Computed values

formula  space group  case  method  mean radial displacement of the defect's first coordination shell (positive outward) [Å]  max. displacement of host atoms [Å]
La6IrO12  R-3  neutral La vacancy, 38-atom cell  r2SCAN  0.278  0.703
PtNi14Cu  No. 38  neutral nickel vacancy (VNi) (site 5 of 7), cell size N_atoms = 48  r2SCAN  -0.026  0.049
UOTe  P4/nmm  neutral O vacancy, 24-atom cell  PBEsol  0.074  0.074
Y4RuNi3  No. 123  neutral nickel vacancy (VNi) (site 1 of 2), cell size N_atoms = 32  r2SCAN  0.008  0.067
Hf5ZrC3N3  No. 156  neutral carbon-on-nitrogen antisite defect (CN) (site 2 of 3), cell size N_atoms = 36  r2SCAN  -0.021  0.032
HfNb5C4  P-1  neutral C vacancy (next to 1 Hf and 5 Nb), 30-atom cell  r2SCAN  0.032  0.080
TiAl3  P63/mmc  neutral Ti vacancy, 48-atom cell  r2SCAN  -0.046  0.053
PbFCl-type NdSeF  -  neutral neodymium vacancy (VNd), cell size N_atoms = 24  PBEsol  0.253  0.256
MnPt2Cu5  No. 55  neutral platinum vacancy (VPt), cell size N_atoms = 32  r2SCAN  -0.038  0.083
TaFe4In  No. 216  neutral indium-on-tantalum antisite defect (InTa), cell size N_atoms = 24  r2SCAN  0.026  0.031
Fe2Co2PtNi  P3m1  neutral Ni-on-Co antisite (11-fold site), 36-atom cell  r2SCAN  -0.014  0.156
Co2AgCu  Cm  neutral Co-on-Cu antisite, 36-atom cell  r2SCAN  -0.004  0.028
InGa7TeSe7  No. 156  neutral selenium vacancy (VSe) (site 6 of 7), cell size N_atoms = 48  rVV10  -0.267  0.554
TiRuNiAl  No. 216  neutral aluminum-on-nickel antisite defect (AlNi), cell size N_atoms = 32  r2SCAN  0.056  0.058
Mg5Pt2  P-1  neutral Mg vacancy (next to 4 Mg and 4 Pt), 28-atom cell  r2SCAN  -0.132  0.533
GeSi6C  No. 25  neutral silicon vacancy (VSi) (site 4 of 6), cell size N_atoms = 32  r2SCAN  -0.239  0.478
SiGe  No. 11  neutral germanium-on-silicon antisite defect (GeSi) (next to 3 Ge and 1 Si), cell size N_atoms = 48  PBEsol  0.040  0.041
Ti7Al  No. 225  neutral titanium vacancy (VTi) (next to 2 Al and 10 Ti), cell size N_atoms = 32  r2SCAN  0.030  0.065
Y2HfRh2  P4/mbm  neutral Hf vacancy, 30-atom cell  r2SCAN  0.214  0.214
AgZn4In  No. 216  neutral indium-on-zinc antisite defect (InZn), cell size N_atoms = 24  r2SCAN  0.102  0.142
InGaN2  No. 160  neutral nitrogen vacancy (VN) (next to 3 Ga and 1 In), cell size N_atoms = 28  r2SCAN  0.053  0.338
Pt3Ag  No. 187  neutral platinum vacancy (VPt) (next to 3 Ag and 9 Pt), cell size N_atoms = 36  r2SCAN  -0.049  0.074
Sn4GeSi3  No. 160  neutral silicon vacancy (VSi) (next to 3 Ge and 1 Si), cell size N_atoms = 32  PBEsol  -0.376  0.819
YTaO4  Pmn21  neutral Y vacancy, 24-atom cell  HSE06  0.101  0.503